Computed values

Formula, Space group, Case, Theory, Remark, Result
amorphous Ga-Zn oxide (Ga:Zn = 5:1), -, "Ga atom (with a share of the trapped electrons; neighbours O at 1.85, 1.89 and 1.94 Å; nearest metal Ga at 2.42 Å; 1.59 Å from the defect) at an O vacancy holding one H (charge -1; as H on metal; the missing O was bonded to 2 Ga and 1 Zn; nearest metals Ga at 1.6 Å, Ga at 1.6 Å, Zn at 2.3 Å, Ga at 2.9 Å and Ga at 3.1 Å)", HSE06 ΔSCF on r2SCAN geometries, "not checked against measurements; a learned potential made the glass; metals trap two of the electrons; without the cell's charged background, about 0.2 eV higher per unit of positive charge", core-level Ga 2p binding-energy shift (relative to its element's mean in the defect-free film) -0.39 eV
MoN, Pnma, "Be migration by the vacancy mechanism, on Mo's site, paired with a vacancy of Mo, axes b < c < a", r²SCAN, "not checked against measurements; the perfect host can distort, which makes this less sure; a structure wasn't relaxed in its final electronic state; activation energies built on it missed their lab check", migration barrier (along [010]) 3.07 eV; upper bound on the migration barrier (in all three dimensions) 3.45 eV; top of the highest hop in which the guest moves (above the lowest guest-vacancy pair) 3.07 eV
CdTe (F-43m) with Cl replacing 6.25% of the Te atoms (9.0×10²⁰ cm⁻³), -, "periodically repeated neutral impurity, at the pure host's r2SCAN+rVV10 lattice constants, SOC not included", r²SCAN, "not checked against measurements; the mass is rough, as the band is strongly mixed", "band velocity relative to the undoped band's (corrected for the array's band folding, at the Fermi surface) 0.96"
OsAl, Pm-3m, "free-standing 0.85 nm thick (110) film, 4 atomic layers", r²SCAN, not checked against measurements, excess energy over the bulk crystal (0 K) 0.517 eV/atom; excess energy per nominal surface area (0 K) 2.61 J/m²
BH3 adsorbed on Ir(211) precovered with 12.8 F per nm², -, 1.09 nm² cell, optB88-vdW//rev-vdW-DF2, "the same calculation in rev-vdW-DF2 missed its lab check on clean surfaces; the layer rearranges into a higher form than its reference, and a lower one may exist; an adsorbed state may be short-lived", change in adsorption energy from the clean surface (positive if weaker) 0.49 eV
CCCC(C)O* → CCCCC* + O* on Al/Cu-terminated θ-CuAl2(101), -, -, rev-vdW-DF2, not checked against measurements; the surface itself rearranges, reaction energy (each species adsorbed separately) -0.94 eV
ordered Hf0.5Zr0.5O2, Pc, "O vacancy neighboring Hf-site Si, polar orthorhombic phase, Hf and Zr in alternate (001) planes, charge +2, at a 3-fold site of O, C1 symmetry, local vibrational mode: the 2nd highest of 2", HSE06 at r2SCAN's lattice, "its lab check passed, but had no case like this; may lie within the host's longitudinal optical band", harmonic wavenumber 831 cm-1
"Si–C scission (cluster: Si(OSiH3)2(OH)-CH3, model for: low-k OSG, etchant: aq. NH2O⁻)", -, "3 extra explicit H2O, [etchant] = 1 M, associative alternative to the lowest pathway found", r2SCAN-D4/SMD//B3LYP-D4, this method missed its lab check, Gibbs energy barrier at 25 °C (largest rise from the reactants or any minimum reached first) 150.1 kJ/mol
AlI3 adsorbed on the mixed aluminum/iridium-terminated (110) face of IrAl already covered with 2.9 PF3 species per square nanometer, -, slab cell with a surface area of 1.02 nm², RPBE//rev-vdW-DF2, the same calculation in rev-vdW-DF2 missed its lab check on clean surfaces; an adsorbed state may be short-lived; it may split as it lands, change in adsorption energy from the clean surface (positive if weaker) 1.23 eV
antimony telluride (Sb2Te3), -, "recoiling Te atom, tetradymite, CN = 6 (Sb), 140-atom cell, T = 0 K, r2SCAN+rVV10 cell parameters, knock-on direction ≈3° off [10-10] and 36° off the line to a bonded neighbour, straight path missing the Sb atom 2.6 Å ahead by 1.9 Å", r2SCAN molecular dynamics, not checked against measurements; from the kinematics of one head-on collision with a free atom, minimum H ion energy to give the threshold recoil (for any lasting damage) 334 eV; minimum He ion energy to give the threshold recoil (for any lasting damage) 88.2 eV; minimum B ion energy to give the threshold recoil (for any lasting damage) 36.1 eV; minimum F ion energy to give the threshold recoil (for any lasting damage) 23.0 eV; minimum Ar ion energy to give the threshold recoil (for any lasting damage) 14.3 eV; minimum As ion energy to give the threshold recoil (for any lasting damage) 11.2 eV
P on Si's site with added H near the interface of Si4O5N2 on Si(001), -, 3.5 Å into the Si from interface 1, TASK, one site in one model; shallow levels aren't counted; its depth differs with its charge, stable charge with the Fermi level at the VBM of Si 2 e; stable charge with the Fermi level at the CBM of Si 0.00 e
niobium interstitial in amorphous Si3N4, -, "q = +4, average of the lowest-energy sites of the cells", r²SCAN, this method missed its lab check; a learned potential made the glass; the guest binds to a flaw of the glass in some cells, distance from Nb to its nearest atom 1.98 Å